DFT results

compound & symmetry & case & method & enthalpy of solution of Pd [eV] & Pd dissolution enthalpy under solute-saturated conditions [eV] & relaxation volume of the Pd solute [Å^3] \\
\hline
Ta$_{5}$Au & Cmmm & dilute Pd impurity & DFT (r2SCAN) & -0.70 & 0.11 & -2.1 \\
Hf4SiC2 & Cmcm & dilute Pd solute & DFT (r2SCAN) & -0.57 & 0.52 & 3.4 \\